Computed values

Q: What does r2SCAN with HSE06 band edges give for F on O's site in In2TiO5 (space group Pnma) (site 4c at 0.37 0.25 0.15)?
A: The ε(+1/0) − E_v is 3.68 eV and the E_c − ε(+1/0) is 0.01 eV.

Q: What does DFT-r2SCAN give for the (20-1) perrierite-type Sr₄Ti₅Si₄O₂₂ surface (space group #12) (terminated by a half layer of Ti over 2 O, from the bulk band edges)?
A: The CBM depth below vacuum is 4.65 eV.

Task: estimate the DFT-r2SCAN result for a carbon–copper defect pair (C(O)–Cuᵢ) in monoclinic hafnium oxide (space group #14) (remark: the host may rearrange around C_O–Cu_i(-3); a level of C_O–Cu_i may be missing).
Answer: metastable ε(-2/-3) − E_v 4.28 eV

Q: What does r2SCAN with HSE06 band edges give for antimony incorporated on the titanium sublattice in PZT 50/50 (space group #160) (in the growth limit that most favours this defect)?
A: The defect formation energy at mid-gap is -0.36 eV.

Task: estimate the r2SCAN with HSE06 band edges result for aluminum incorporated on the silicon sublattice in zinc silicate-III (remark: further charges may be stable).
Answer: FWHM at 300 K of the luminescence from electron capture by a centre of charge 0 0.68 eV

Q: What does r2SCAN+rVV10 give for a hole trapped by its own lattice distortion in 1T-hafnium diselenide (remark: no self-trapped carrier was found)?
A: The trapping energy E_trap is 0.00 eV.

Task: estimate the DFT-r2SCAN result for the (010) kyanite-type Al₂GeO₅ surface (terminated by Al₂O₄ over AlGe₂O₄, from the bulk band edges).
Answer: CBM depth below vacuum 2.54 eV

Q: What does DFT-HSE06 give for Se on P's site next to interstitial H in zinc-blende InP (space group F-43m)?
A: The binding energy (p-type limit, E_F = E_v, isolated defects minus complex) is -0.41 eV, the binding energy (E_F = E_v + E_g/2, isolated defects minus complex) is -0.41 eV, the binding energy (n-type limit, E_F = E_c, isolated defects minus complex) is 0.59 eV and the binding energy (neutral defects, isolated defects minus complex) is 0.65 eV.

Q: What does r2SCAN+rVV10 give for InGeS₃ (space group #162)?
A: The layer exfoliation energy is 15.6 meV/Å^2, the E_exfol/atom is 54 meV per atom, the exfoliation energy E_exf referenced to a more stable stacking sequence is 17.2 meV/Å^2 and the ionisation energy of the monolayer is 6.60 eV.

Q: What does r2SCAN+rVV10 give for the (101) YAgTe₂ surface (space group #113) (terminated by Te over AgTe)?
A: The outward shift δz of outer Te atoms with respect to mid-slab is 0.05 Å.

Q: What does r2SCAN with HSE06 band edges give for boron incorporated on the carbon sublattice in 15R-silicon carbide (space group #160) (3a site at x = 0, y = 0, z = 0.05, growth conditions giving the lowest defect formation energy) (remark: further charges may be stable)?
A: The energy of formation for net charge 0 with the electron chemical potential at the VBM is 1.97 eV and the energy of formation for net charge -1 with the electron chemical potential at the VBM is 2.89 eV.

Q: What does r2SCAN+U give for the (01-1) surface of MgV4O10 (space group P-1) (ending in VO over O)?
A: The calculated surface bandgap E_g is 0.91 eV.

Task: estimate the DFT-r2SCAN result for the (10-17) ilmenite-type zinc metastannate surface (terminated by O over ZnO and SnO, from the bulk band edges).
Answer: VBM depth below vacuum 7.67 eV

Task: estimate the DFT-r2SCAN result for a dilute Ga solute in W2C (space group Pbcn) (remark: it replaces W).
Answer: solution energy at the solubility limit 1.99 eV and volume difference relative to the pure host 0.0 Å³ per solute atom

Q: What does DFT-r2SCAN give for the (31-42) surface of Sr7Zr(BO3)6 (space group R-3) (ending in 2 O over O)?
A: The energy of occupied surface states above the valence band maximum is 1.31 eV, the E_CBM − E_SS (lowest unoccupied surface state) is 0.30 eV and the scalar surface stress ½ Tr f (positive if tensile) is 0.7 N/m.

Task: estimate the r2SCAN+rVV10 with HSE06 band edges result for chlorine incorporated on the sulfur sublattice in GeAsS (space group #52) (remark: further charges may be stable).
Answer: ε(+1/-1) − E_v 1.63 eV and E_c − ε(+1/-1) 0.95 eV

Q: What does r2SCAN with HSE06 band edges give for a tellurium interstitial in BaGeTeO₆ (space group #188) (in the growth limit that most favours this defect)?
A: The defect formation energy at mid-gap is 2.98 eV.

Q: What does PBE0 give for a vacancy–hydrogen defect pair (V(Al)–Hᵢ) in corundum (alumina) (remark: the host may rearrange around v_Al–H_i(-4); v_Al–H_i(-4) may not be converged)?
A: The ε(-2/-4) − E_v is 7.61 eV.

Task: estimate the DFT-r2SCAN result for the (101) La₄ZnGa₃ surface (space group #139) (terminated by Zn over La).
Answer: work function 3.35 eV

Q: What does DFT-r2SCAN give for a dilute Ru solute in Ti2GeSi (space group P21/m) (remark: it replaces Ti)?
A: The solution energy at the solubility limit is 1.43 eV and the volume difference relative to the pure host is -2.1 Å³ per solute atom.

Q: What does DFT-r2SCAN give for the (001) zinc tungstate surface (space group #14) (terminated by O over O and ZnW)?
A: The outward shift δz of outer O atoms with respect to mid-slab is 0.02 Å.

Q: What does r2SCAN+rVV10 give for a random alloy of Sn0.939Si0.061Se2 (space group P-3m1)?
A: The ΔH_mix is 6.2 meV per atom, the alloy interaction parameter is 0.326 eV per shared site, the mass per unit volume is 5.76 g/cm^3 and the unit-cell volume increase over the Vegard value is 0.2 %.

Task: estimate the DFT-HSE06 result for the (001) ScAs₃S₆ surface (space group #11) (terminated by S (out of AsS₂) over AsS (out of AsS₂) and As, from the bulk band edges).
Answer: CBM depth below vacuum 4.64 eV

Task: estimate the r2SCAN with HSE06 band edges result for an oxygen monovacancy in Ba₃Lu₄O₉ (space group #155) (9d site (0.55, 0, 0), growth conditions most favorable to the defect) (remark: further charges may be stable; The perfect crystal gains by a distortion that a defect or a carrier set off in another calculation, so it is probably unstable at 0 K, and these numbers are for the undistorted form; From another starting structure this defect rearranged the whole cell, so a lower form exists, its energies are upper limits, and its levels may be wrong).
Answer: energy of formation for net charge +2 with the electron chemical potential at the VBM -5.69 eV, energy of formation for net charge +1 with the electron chemical potential at the VBM -2.72 eV and energy of formation for net charge 0 with the electron chemical potential at the VBM 1.17 eV